Simulation summary

Q: What does r2SCAN meta-GGA give for Ag$_{3}$TaTe$_{4}$ (space group #215)?
A: The volume is 33.5 Å³ per atom.

Task: estimate the r2SCAN meta-GGA result for monoclinic AlNbO$_{4}$.
Answer: formation energy per atom -3.09 eV/atom

Task: estimate the DFT (PBEsol) result for LuRu3B2 (space group P6/mmm).
Answer: net magnetization 0.00 μB per atom

Task: estimate the HSE06 hybrid DFT result for SmGaTe2 (space group P21/m) (remark: 4f levels left out).
Answer: calculated E$_{g}$ (direct) 1.34 eV and calculated E$_{gap}$ with SO coupling 1.19 eV

Q: What does r2SCAN+U give for CsWF7 (space group Pa-3)?
A: The volume is 16.7 Å³ per atom.

Task: estimate the HSEsol result for CaAl$_{2}$Te$_{4}$ (space group #125).
Answer: net magnetization 0.00 μB per atom

Task: estimate the RPA, on RPBE's structures result for the YNiRh$_{2}$B(100) surface (space group #123).
Answer: RPA adsorption energy of H -0.62 eV

Task: estimate the r2SCAN meta-GGA result for the Li$_{10}$Zn$_{4}$O$_{9}$(100) surface (space group #137).
Answer: surface energy per unit area 1.00 J m⁻²

Task: estimate the r2SCAN meta-GGA result for Al$_{6}$C$_{3}$N$_{2}$ (space group #166).
Answer: net magnetization 0.00 μB per atom

Q: What does r2SCAN+rVV10 give for CsLaCdS$_{3}$ (space group #63)?
A: The smallest splitting between the lowest and next conduction bands near the conduction band minimum is 0.32 eV, the lightest principal electron mass is 0.30 m₀, the electron effective mass in the heaviest direction is 0.57 m₀, the energy separation between the CBM and the opposite-spin conduction band edge is 0.00 eV, the energy separation to the next conduction band at the CBM is 0.52 eV and the smallest energy separation to the next band among states near the valence band maximum is 0.00 eV.

Task: estimate the r2SCAN meta-GGA result for the (101) surface of Zr10MnBi5 (space group I422).
Answer: adsorption energy E$_{ads}$ of O at the r2SCAN level -3.222 eV, ΔE_OOH* (r2SCAN) 1.76 eV and E$_{ads}$(O) − E$_{ads}$(OOH) (r²SCAN) -4.98 eV

Task: estimate the the single-layer tool (HSE06, on r2SCAN+D4's structure) result for Sb3AsTe6 (space group Cm).
Answer: HSE06 band gap of the free-standing monolayer 0.87 eV

Q: What does r2SCAN meta-GGA give for the (10-12) surface of Hf2ZrC3 (space group P-3m1) (remark: on (10−12), O next to Hf, H to C)?
A: The dissociative chemisorption energy of H$_{2}$O with fragments on neighbouring sites at the r²SCAN level is -1.16 eV.

Task: estimate the DD-RSH-CAM with spin-orbit coupling result for MgPbP$_{2}$ (space group #122).
Answer: calculated bandgap energy 1.15 eV

Q: What does r2SCAN, against HSE06's band edges give for Ni on Ti's site in HfTi3O8 (space group P2/c)?
A: The donor level below the CBM is 3.47 eV, the acceptor CTL w.r.t. VBM is 1.68 eV and the ionisation energy of the defect's deepest level with respect to the closer band edge is 1.90 eV.

Q: What does r2SCAN meta-GGA give for CaTiF$_{5}$ (space group #15) (remark: the magnetic order is undecided)?
A: The net magnetization is 0.14 μB per atom.